| Compound | Symmetry | Case | Theory | Remark | Result |
|---|---|---|---|---|---|
| NbAl3 (niobium trialuminide) | #139 | Zn impurity, rich limits set by the pure elements or spontaneous vacancies, ignoring other compounds | RPBE on r2SCAN geometries | the same calculation in r2SCAN missed its lab check | activation energy for Al-vacancy-mediated diffusion at equilibrium under Nb-rich conditions, referenced to the most stable site 2.60 eV; activation energy for Al-vacancy-mediated diffusion at equilibrium under Al-rich conditions, referenced to the most stable site 3.16 eV |
| PtAl2 (platinum dialuminide) | #225 | Cr impurity, rich limits set by the pure elements or spontaneous vacancies, ignoring other compounds | DFT (r2SCAN) | this method missed its lab check | activation energy for Al-vacancy-mediated diffusion at equilibrium under Pt-rich conditions, referenced to the most stable site 2.05 eV; activation energy for Al-vacancy-mediated diffusion at equilibrium under Al-rich conditions, referenced to the most stable site 3.77 eV |